Simulation summary

compound, space group, theory, result
As3SbSc8Te4, "R-3m, rhombohedral", r²SCAN, density of states at the Fermi energy 0.47 per eV per atom
MgO7P2V, "P-1, triclinic", HSE, computed band gap Eg 4.27 eV
F6MoNaRb, "P-31c, trigonal", r2SCAN+U, absolute difference between majority- and minority-spin VBM energies 3.07 eV; width of the fully spin-polarized energy window above the CBM 1.08 eV
BiLaRh, "P-62m, hexagonal", r²SCAN, volume-normalised absorption cross-section of a small spherical particle in water over 400–700 nm 9.8 μm²/μm³; volume-normalised absorption cross-section of a small spherical particle in water over 700–1350 nm 4.0 μm²/μm³
AsNb3S3, "P63/m, hexagonal", r²SCAN, intraband plasma frequency 2.12 eV; root-mean-square Fermi velocity 3.55 ×10⁵ m/s; interconnect figure of merit ρλ 40.7 ×10⁻¹⁶ Ω m²; smallest principal plasma frequency 1.33 eV; maximum plasma frequency 3.15 eV; resistivity scaling figure of merit ρλ for the best axis 18.8 ×10⁻¹⁶ Ω m²
C8H20N6O4S2, "P-1, triclinic", r2SCAN+rVV10, minimum H–N interatomic distance 1.04 Å; minimum C–H interatomic distance 1.09 Å; minimum C–N interatomic distance 1.18 Å; minimum C–O interatomic distance 1.26 Å; minimum C–S interatomic distance 1.63 Å
FeLaN2, "P3121, trigonal", r²SCAN, effective mass of electrons 3.00 m0
P3SmZn3, "P63/mmc, hexagonal", r2SCAN shifted to the HSE06 gap, n(0) 3.38; electronic part of the relative permittivity (εel) 11.4; refractive index at 589 nm 4.38; optical anisotropy Δn in the long-wavelength limit 0.057; Δn(589 nm) 0.697; lowest photon energy with direct absorption coefficient α_dir ≥ 1 μm⁻¹ 1.97 eV
Li3Ca2YbPb3, P-6m2, r²SCAN, mean atomic volume 25.5 Å³ per atom
Au2Sc5Si2, "Cmce, orthorhombic", r²SCAN, bare conduction-electron plasma energy Ep 2.56 eV; minimum unscreened plasma energy over polarizations 1.50 eV; energy of the lowest-lying plasmon 14.23 eV; plasmonic figure of merit −ε′/ε″ at 633 nm 0.02; αs (opaque sample) 45 %; luminous transmittance T_lum for a 10 nm thin film 32 %
AgO4Ru, "P-1, triclinic", r²SCAN, principal component of the electric field gradient at the silver site 3.77 ×10²¹ V/m²; asymmetry parameter η of the Ag EFG tensor 0.95; principal component of the electric field gradient at the ruthenium site 8.41 ×10²¹ V/m²; asymmetry parameter η of the Ru EFG tensor 0.64; abs(CQ) for Ru 93.5 MHz; highest-frequency Ru NQR line 26.2 MHz
NbTi6Zn, "P4/mmm, tetragonal", r²SCAN, Bader volume averaged over Ti sites 14.4 Å³; Bader volume averaged over Nb sites 27.0 Å³; Bader volume averaged over Zn sites 22.1 Å³